Calculated properties

Mo₂CAl (P6̄m2, No. 187) was studied in PBEsol, where its Debye temperature from elastic constants equals 587.2 K.
Ag (Fm3̄m, No. 225) was studied in PBEsol, where its Debye temperature from elastic constants equals 236.5 K. In experiments on Ag (Fm-3m), the Debye temperature is 220 K (approximate, rounded value).
Within PBEsol, SbAuPdSn (P3m1, No. 156) is found to have a Debye temperature from elastic constants of 202.6 K.
Within PBEsol, BiAgTe₂ (R3̄m, No. 166) is found to have a Debye temperature from elastic constants of 171.5 K.